Computed values

PET-MAD-S 1.6 (machine-learned potential) run on ZrHfSi2O8 (I-4m2, no. 119), +1.6% biaxial strain in the (001) plane finished: E_strained − E_unstrained = 6.643 meV per atom, mean in-plane stress σ_∥ (positive = tensile) = 5.847 GPa
PET-MAD-S 1.6 (machine-learned potential) run on SnAuNi2 (Cmcm, no. 63), +2.4% biaxial strain in the (001) plane, other dimensions held finished: E_strained − E_unstrained = 15.22 meV per atom, mean in-plane stress σ_∥ (positive = tensile) = 6.592 GPa
MACE-MPA-0 (machine-learned potential) run on Al6P3As2Sb (C2, no. 5), +2.4% shear strain between [010] and [001] finished: E_strained − E_unstrained = 2.128 meV per atom, shear stress = 1.246 GPa
PET-MAD-S 1.6 (machine-learned potential) run on Sn3Ge3N8 (R3, no. 146), +1.6% biaxial strain in the (0001) plane finished: E_strained − E_unstrained = 6.052 meV per atom, mean in-plane stress σ_∥ (positive = tensile) = 4.607 GPa
optB88-vdW run on ZnMgO2 (R-3m, no. 166), -2.4% biaxial strain in the (0001) plane finished: E_strained − E_unstrained = 13.02 meV per atom, mean in-plane stress σ_∥ (positive = tensile) = -9.425 GPa
rigid-ion Morse (force field) run on Sr2TiSnO6 (I4/m), +3% uniaxial strain along [001], other dimensions held (remark: doubtful) finished: E_strained − E_unstrained = 8.489 meV per atom, stress along the uniaxial loading direction (positive for tension) = 6.731 GPa
MEAM (force field) run on Cu3Pt2 (R-3m, no. 166), +2% biaxial strain in the (11-20) plane, other dimensions held finished: E_strained − E_unstrained = 12.75 meV per atom, mean in-plane stress σ_∥ (positive = tensile) = 7.180 GPa
SevenNet-0+D3(BJ) (machine-learned potential) run on AlSc3N4 (P-43m, no. 215), +1.5% uniaxial strain along [110] finished: E_strained − E_unstrained = 1.349 meV per atom, stress along the uniaxial loading direction (positive for tension) = 2.148 GPa
Tersoff (force field) run on GeSi3 (P3m1, no. 156), -2% biaxial strain in the (10-10) plane finished: E_strained − E_unstrained = 10.05 meV per atom, mean in-plane stress σ_∥ (positive = tensile) = -3.974 GPa
PET-OMat-S (machine-learned potential) run on Ni2Co4Rh (R3m, no. 160), +1.5% biaxial strain in the (0001) plane finished: E_strained − E_unstrained = 6.188 meV per atom, mean in-plane stress σ_∥ (positive = tensile) = 5.691 GPa
LDA run on NbP (I41md, no. 109), +2% uniaxial strain along [001] finished: E_strained − E_unstrained = 3.947 meV per atom, stress along the uniaxial loading direction (positive for tension) = 4.117 GPa
r2SCAN+D3(BJ) run on NbW3S7Se (P3m1, no. 156), +1% biaxial strain in the (0001) plane finished: E_strained − E_unstrained = 3.130 meV per atom, mean in-plane stress σ_∥ (positive = tensile) = 2.766 GPa
PET-OMat-S (machine-learned potential) run on MnMg2Se3 (C2/m, no. 12), -1% biaxial strain in the (100) plane finished: E_strained − E_unstrained = 1.738 meV per atom, mean in-plane stress σ_∥ (positive = tensile) = -1.345 GPa
rigid-ion Morse (force field) run on Sn3Sr2BaO9 (P4/mmm, no. 123), +0.8% biaxial strain in the (001) plane finished: E_strained − E_unstrained = 1.656 meV per atom, mean in-plane stress σ_∥ (positive = tensile) = 2.390 GPa
PET-OMat-S (machine-learned potential) run on Co5Ir5Ru2 (P3m1, no. 156), -2.25% biaxial strain in the (0001) plane, other dimensions held finished: E_strained − E_unstrained = 26.46 meV per atom, mean in-plane stress σ_∥ (positive = tensile) = -15.08 GPa
SevenNet-0 (machine-learned potential) run on FeMo2B2 (P4/mbm, no. 127), -1% uniaxial strain along [100] finished: E_strained − E_unstrained = 0.621 meV per atom, stress along the uniaxial loading direction (positive for tension) = -1.895 GPa
PBE run on Zn2CdSSe2 (Cm, no. 8), +1% uniaxial strain along [100] finished: E_strained − E_unstrained = 0.551 meV per atom, stress along the uniaxial loading direction (positive for tension) = 0.794 GPa
SevenNet-0 (machine-learned potential) run on ZnMg5S6 (C2/m, no. 12), +2% uniaxial strain along [100], other dimensions held finished: E_strained − E_unstrained = 2.761 meV per atom, stress along the uniaxial loading direction (positive for tension) = 2.477 GPa
LDA run on SnZrS4 (P3m1, no. 156), +1.5% shear strain between [1-100] and [0001] finished: E_strained − E_unstrained = 0.140 meV per atom, shear stress = 0.139 GPa
PBEsol run on SrCa2F6 (P-3m1), -1.2% biaxial strain in the (0001) plane finished: E_strained − E_unstrained = 1.635 meV per atom, mean in-plane stress σ_∥ (positive = tensile) = -1.568 GPa
PET-OMat-S (machine-learned potential) run on ZnHg2Te3 (C2, no. 5), +2% biaxial strain in the (100) plane finished: E_strained − E_unstrained = 1.636 meV per atom, mean in-plane stress σ_∥ (positive = tensile) = 0.398 GPa
LDA run on hexagonal BN, -2.25% biaxial strain in the (0001) plane finished: E_strained − E_unstrained = 33.57 meV per atom, mean in-plane stress σ_∥ (positive = tensile) = -28.57 GPa
PET-MAD-S 1.6 (machine-learned potential) run on KHg2 (Imma), -1.2% uniaxial strain along [100] finished: E_strained − E_unstrained = 0.257 meV per atom, stress along the uniaxial loading direction (positive for tension) = -0.212 GPa
LDA run on 1T-HfSe2 (P-3m1, no. 164), +1.6% uniaxial strain along [11-20], other dimensions held finished: E_strained − E_unstrained = 2.108 meV per atom, stress along the uniaxial loading direction (positive for tension) = 1.941 GPa
MACE-MPA-0 (machine-learned potential) run on MoRu4NbC6 (P-6m2, no. 187), +1.5% uniaxial strain along [0001] finished: E_strained − E_unstrained = 3.487 meV per atom, stress along the uniaxial loading direction (positive for tension) = 7.530 GPa
MACE-MPA-0 (machine-learned potential) run on Fe2BaS4 (I4/m, no. 87), -0.5% uniaxial strain along [001] finished: E_strained − E_unstrained = 0.161 meV per atom, stress along the uniaxial loading direction (positive for tension) = -0.505 GPa
Stillinger-Weber (force field) run on Mo2S3Se, freestanding sheet, +0.75% uniaxial strain along a shortest lattice vector finished: E_strained − E_unstrained = 0.486 meV per atom, uniaxial stress as force per unit width (positive for tension) = 0.710 N/m
rigid-ion Morse (force field) run on tetragonal ZrO2, -0.75% biaxial strain in the (110) plane (remark: doubtful) finished: E_strained − E_unstrained = 2.951 meV per atom, mean in-plane stress σ_∥ (positive = tensile) = -5.797 GPa
rigid-ion Morse (force field) run on MgO (Fm-3m), -0.8% biaxial strain in the (001) plane finished: E_strained − E_unstrained = 1.283 meV per atom, mean in-plane stress σ_∥ (positive = tensile) = -2.753 GPa
PBE+D3(BJ) run on SnZrS3Se (P3m1, no. 156), -1.2% biaxial strain in the (0001) plane finished: E_strained − E_unstrained = 3.239 meV per atom, mean in-plane stress σ_∥ (positive = tensile) = -1.862 GPa
PBEsol run on Ga2InN3 (P63mc, no. 186), +3% uniaxial strain along [11-20], other dimensions held finished: E_strained − E_unstrained = 8.532 meV per atom, stress along the uniaxial loading direction (positive for tension) = 7.697 GPa
PET-MAD-S 1.6 (machine-learned potential) run on NbTa2N3 (P-6, no. 174), -1% biaxial strain in the (10-10) plane finished: E_strained − E_unstrained = 4.396 meV per atom, mean in-plane stress σ_∥ (positive = tensile) = -5.899 GPa